Simulation summary

Task: estimate the TASK on r2SCAN geometries result for InSb (F-43m) with Al on 3.12% of the In sites (4.5×10²⁰ cm⁻³) (periodic array of neutral dopants, at the undoped r2SCAN+rVV10 lattice, no spin-orbit coupling) (remark: not checked against measurements).
Answer: ΔEV on doping (host-core aligned) -0.019 eV, VBM spectral weight 99 %, proportion of the VBM wavefunction residing on Al 0.2 %, dopant-induced CB edge shift (host-core reference) 0.020 eV, retained spectral weight at the conduction band minimum (CBM) 100 % and aluminum character of the conduction band edge 1.0 %

Task: estimate the TASK on r2SCAN geometries result for thallium-doped Si3Ge (P-4m2) with [Tl_Ge] = 1.5×10²¹ cm⁻³ (12.5% of that sublattice) (ordered alloy, periodically repeated neutral dopants, lattice constants fixed at the undoped r2SCAN values, no SOC) (remark: not checked against measurements).
Answer: ΔEV on doping (host-core aligned) 0.371 eV, VBM spectral weight 83 %, proportion of the VBM wavefunction residing on Tl 11 %, dopant-induced CB edge shift (host-core reference) 0.051 eV, retained spectral weight at the conduction band minimum (CBM) 95 % and thallium character of the conduction band edge 7.0 %

Task: estimate the HSE06 on r2SCAN geometries result for P-4m2 Si3Ge with 7.5×10²⁰ O atoms/cm³ occupying 2.08% of the Si positions (ordered alloy, periodic neutral dopants, site beside 2 Si and 2 Ge, undoped r2SCAN lattice, site symmetry mm2, no SOC) (remark: not checked against measurements).
Answer: ΔEV on doping (host-core aligned) -0.181 eV, VBM spectral weight 75 % and proportion of the VBM wavefunction residing on O 1.6 %

Task: estimate the TASK on r2SCAN geometries result for InGaZnO4:Ce (R3m) at a doping concentration of 7.7×10²⁰ cm⁻³ (6.25% of Ga replaced) (host crystal with unmixed Ga and Zn layers at its undoped r2SCAN lattice constants, regularly spaced neutral dopants, without spin-orbit effects) (remark: not checked against measurements; its carriers are neither clearly free nor bound).
Answer: ΔEV on doping (host-core aligned) 0.004 eV, VBM spectral weight 96 %, proportion of the VBM wavefunction residing on Ce 0.1 % and VB edge exchange splitting (minority spin minus majority spin) 0.000 eV

Q: What does TASK on r2SCAN geometries give for V-doped SiGe (F-43m, 7.3×10²⁰ cm⁻³, 3.12% of Ge sites substituted) (ordered alloy, periodically repeated neutral dopants, lattice constants fixed at the undoped r2SCAN values, no SOC) (remark: not checked against measurements)?
A: The ΔEV on doping (host-core aligned) is -0.061 eV, the VBM spectral weight is 84 %, the proportion of the VBM wavefunction residing on V is 11 % and the VB edge exchange splitting (minority spin minus majority spin) is 0.226 eV.

Q: What does LAK on r2SCAN+rVV10 geometries give for 2H-WSe2 (P63/mmc) with Br on 6.25% of the Se sites (2.0×10²¹ cm⁻³) (bulk layered crystal, periodic array of neutral dopants, at the undoped r2SCAN+rVV10 lattice, no spin-orbit coupling) (remark: not checked against measurements)?
A: The ΔEV on doping (host-core aligned) is -0.081 eV, the VBM spectral weight is 96 %, the proportion of the VBM wavefunction residing on Br is 0.4 %, the VB edge exchange splitting (minority spin minus majority spin) is 0.108 eV, the dopant-induced CB edge shift (host-core reference) is -0.212 eV and the retained spectral weight at the conduction band minimum (CBM) is 75 %.

Task: estimate the LAK on r2SCAN geometries result for S-doped BAs (F-43m, 3.12% of As sites substituted, 1.1×10²¹ cm⁻³) (neutral dopants arranged periodically, fixed undoped r2SCAN cell, without spin-orbit interaction) (remark: not checked against measurements).
Answer: ΔEV on doping (host-core aligned) -0.085 eV, VBM spectral weight 98 %, proportion of the VBM wavefunction residing on S 1.1 %, dopant-induced CB edge shift (host-core reference) -0.114 eV, retained spectral weight at the conduction band minimum (CBM) 95 % and sulfur character of the conduction band edge 6.5 %

Q: What does LAK on r2SCAN geometries give for niobium-doped cubic SrTiO3 (space group Pm-3m), 12.5% Ti-site substitution, 2.1×10²¹ cm⁻³ (neutral dopants arranged periodically, fixed undoped r2SCAN cell, without spin-orbit interaction) (remark: not checked against measurements; forms that distort the whole host were lower)?
A: The ΔEV on doping (host-core aligned) is -0.166 eV, the VBM spectral weight is 99 %, the proportion of the VBM wavefunction residing on Nb is 0.0 %, the dopant-induced CB edge shift (host-core reference) is -0.024 eV, the retained spectral weight at the conduction band minimum (CBM) is 87 % and the niobium character of the conduction band edge is 19 %.

Task: estimate the TASK on r2SCAN+rVV10 geometries result for substitutionally doped 2H-MoTe2 (P63/mmc, N on Te, site fraction 6.25%, N_N = 1.6×10²¹ cm⁻³) (bulk layered compound, periodic impurities in the neutral charge state, lattice vectors from r2SCAN+rVV10 before doping, SOC off) (remark: not checked against measurements).
Answer: ΔEV on doping (host-core aligned) -0.299 eV, VBM spectral weight 64 %, proportion of the VBM wavefunction residing on N 1.7 %, dopant-induced CB edge shift (host-core reference) 0.166 eV, retained spectral weight at the conduction band minimum (CBM) 74 % and nitrogen character of the conduction band edge 0.4 %

Q: What does r2SCAN give for Mo_Ga-doped α-Ga2O3 (R-3c) at 6.25% Ga-site occupancy (2.6×10^21 cm^-3) (neutral dopants arranged periodically, fixed undoped r2SCAN cell, without spin-orbit interaction) (remark: not checked against measurements)?
A: The ΔEV on doping (host-core aligned) is -0.079 eV, the VBM spectral weight is 94 %, the proportion of the VBM wavefunction residing on Mo is 0.3 %, the VB edge exchange splitting (minority spin minus majority spin) is 0.027 eV, the dopant-induced CB edge shift (host-core reference) is 0.208 eV and the retained spectral weight at the conduction band minimum (CBM) is 94 %.

Task: estimate the LAK on r2SCAN geometries result for Be-doped SiGe (F-43m, 7.3×10²⁰ cm⁻³, 3.12% of Si sites substituted) (ordered alloy, periodically repeated neutral dopants, lattice constants fixed at the undoped r2SCAN values, no SOC) (remark: not checked against measurements).
Answer: ΔEV on doping (host-core aligned) 0.195 eV, VBM spectral weight 94 %, proportion of the VBM wavefunction residing on Be 3.4 %, dopant-induced CB edge shift (host-core reference) 0.097 eV, retained spectral weight at the conduction band minimum (CBM) 99 % and beryllium character of the conduction band edge 0.3 %

Task: estimate the LAK on r2SCAN geometries result for InAlP2 (P-4m2) with C on 6.25% of the Al sites (6.8×10²⁰ cm⁻³) (ordered alloy, periodic array of neutral dopants, at the undoped r2SCAN lattice, site symmetry m, no spin-orbit coupling) (remark: not checked against measurements; another form is close in energy, and other methods may prefer it).
Answer: ΔEV on doping (host-core aligned) 0.074 eV, VBM spectral weight 77 %, proportion of the VBM wavefunction residing on C 0.6 %, VB edge exchange splitting (minority spin minus majority spin) 0.028 eV, dopant-induced CB edge shift (host-core reference) 0.075 eV and retained spectral weight at the conduction band minimum (CBM) 78 %